Calculated properties

| compound | symmetry | system | method | remark | principal ²⁷Al hyperfine coupling of smallest magnitude [MHz] | aluminum-27 A-tensor principal value ranked second by magnitude [MHz] | largest-magnitude principal component of A(²⁷Al) [MHz] |
|---|---|---|---|---|---|---|---|
| alpha-Al2O3 | R-3c | interstitial W, charge +1, spin 1/2, about Ci symmetry, nucleus: Al with 6 O at 1.79 to 2.22 Å and 1 W at 2.28 Å, 2.28 Å from the atom with the most spin, mean of 2 alike | HSE | the isotropic part lacks core polarization | -24.0 | -25.8 | -26.5 |
| w-AlN | - | nitrogen–hydrogen complex (Nᵢ–Hᵢ), charge +1, spin 1/2, about C1 symmetry, nucleus: Al with 4 N at 1.83 to 1.90 Å, 2.66 Å from the atom with the most spin | HSE | the isotropic part lacks core polarization | 33.8 | 34.3 | 51.3 |